compound & space group & theory & mean energy of a set of vacancies [eV] \\
\hline
ScHf$_2$Ge$_3$ & Pnma, orthorhombic & r2SCAN & 1.70 \\
Heusler Co$_2$TiAl & - & r2SCAN & 1.99 \\
TaCo & Cmcm & r2SCAN & 2.56 \\
V5Mn4Fe2 & P4/mmm & r2SCAN & 2.72 \\
Zr$_6$GeSi & Amm2, orthorhombic & r2SCAN & 2.57 \\
Ta$_3$Mo$_2$Ni$_4$ & I4/mmm, tetragonal & r2SCAN & 2.63 \\
CaYAlSi & Amm2 & PBEsol & 1.89 \\